First-principles data

Compound; Space group; System; Theory; Remark; Result; experiment
Rb6TeSF2; Fm-3m; -; PBEsol; -; "mean electronic dielectric constant ε∞ 3.652; n∞ (orientational average) 1.911; optical anisotropy Δn (ne − no) 0.000"; -
KRuTeO6(11-20) slab; P312; 5.2 Å slab; PBEsol; not the ground state; net magnetization 0.11 μ_B/atom; -
RbGaCr2O8; C2/m; V substituting for Cr, 1 in 6; PBEsol; doubtful; computed largest energy gap near the Fermi level 2.257 eV; -
IrZn2Ge(0001) slab; P63/mmc; 4.1 Å slab; rev-vdW-DF2; doubtful; WF 3.85 eV; -
MnZrO3; R3c; -; r2SCAN; -; "unit cell dimension a 5.391 Å; c-axis lattice parameter 14.45 Å"; -
Y4ZnGa3(100) slab; Imm2; 7.9 Å slab; r2SCAN+rVV10; -; DOS within ~0.2 eV of EF 0.701 states/eV per atom; -
alpha-NiMoO4; -; -; vdW-DF-cx; doubtful: it includes the strain energy of another functional's geometry; enthalpy of formation -1.69 eV/atom; formation enthalpy -251.3 kcal/mol (298 K)
Pd3Se2; R3; Br substituting for Se, 1 in 14; optB88-vdW; doubtful: it includes the strain energy of another functional's geometry; energy of substitution 0.51 eV; -
TaNb2Mo3(010) slab; Amm2; 9.6 Å slab; r2SCAN; -; WF 3.76 eV; -
PdCu3Ga3(0001) slab; P63/m; 6.3 Å slab; PET-OMAD-S (machine-learned potential); -; surface energy 1.01 J/m^2; -
K2Pb2AsSb; P3m1; neutral Sb-site vacancy (VSb), 24-atom supercell, referenced to the pure elements; HSE06; doubtful: it includes the strain energy of another functional's geometry; E_form 1.79 eV; -
YPt2Ge2; P4/nmm; -; SevenNet-l3i5 (machine-learned potential); doubtful: it relaxed to a cell whose proportions differ from the given one's by over 8%; enthalpy of formation -0.89 eV/atom; -
MoV4SSe9; R3m; neutral vanadium-site vacancy (v_V) (site 4 of 4), 45-atom supercell, referenced to the pure elements; rVV10; -; E_form 3.82 eV; -
TlSe-type InGaTe2; I4/mcm; P incorporated on the Te sublattice (PTe), 1 in every 16 substituted; HSE06; -; computed gap between the highest occupied and lowest unoccupied levels 0.000 eV; -
Sr3MgV2O9; P-3m1; Si substituting for V, 1 in 6; r2SCAN+rVV10; -; "total spin moment per cell 1 Bohr magnetons; largest on-site spin moment 0.139 Bohr magnetons"; -
Cd5S4Se; I-4; (100) surface, 13.9 Å film; PBEsol; -; ionization potential 5.83 eV; -